Calculated properties

We ran r2SCAN meta-GGA on Cs2CdPbO4 (P-1) and found that its relative energy E_rel (reference: P2/m ordering) is -5.453 meV/atom. We ran MACE-MPA-0 (machine-learned potential) on CrPt3 (#194) and found that its bulk modulus K is 226 GPa. When PbSnTe2 (#123) (-1.5% equibiaxial strain in (001)) is calculated with DFT (PBEsol), the average volume per atom is 31.4 Å^3/atom. We ran PBEsol+D3 on GeH3BCl5NSi (#11) (3 GPa) and found that its computed min. direct gap is 4.838 eV. When ordered Si0.75Ge0.25C (#156) is calculated with r2SCAN meta-GGA, the density is 3.968 g/cm3 and the mean distance to the closest neighbouring atom is 1.896 Å. We ran GAM on ordered PdS0.5Se0.5 (#115) and found that its lowest ω_opt(Γ) (< 0 if imaginary) is 85.43 cm^-1. We ran r2SCAN+D3(BJ) on CaS2C2O6Br6 (R-3) (remark: doubtful) and found that its harmonic mean of the directional hole effective masses is 1.904 mₑ. We ran HSEsol on ordered Ta0.5Nb0.5Pd2 (#65) (under biaxial strain of +2% in the (001) plane, other dimensions fixed) and found that its computed VBM–CBM gap is 0.00 eV. We ran MACE-MPA-0 (machine-learned potential) on In4GaB2Sb7 (#44) and found that its bulk modulus K is 48 GPa. We ran r2SCAN+rVV10 on ordered VS0.5Te0.75Se0.75 (#6) and found that its average volume per atom is 21.8 Å^3/atom. When MgCoGaO4 (#74) is calculated with BEEF-vdW, the conduction-band effective mass is 0.68 mₑ. We ran MVS on Ti4CrFe3 (#123) and found that its N(E) within ~0.2 eV of E_F is 0.573 states/eV per atom. We ran DFT (PBEsol) on Zn3SnS4 (#221) and found that its formation energy is -0.46 eV per atom. When TiIrGa5 (#123) is calculated with PET-OMat-S (machine-learned potential), the average volume per atom is 16.7 Å^3/atom. We ran DFT (PBEsol) on BeCd3Se2Te2 (#25) (constrained to the BeZn3Se2Te2 lattice) and found that its computed VBM–CBM gap is 1.11 eV. We ran PBEsol0 on TlSeO2F (#11) and found that its computed min. direct gap is 4.735 eV.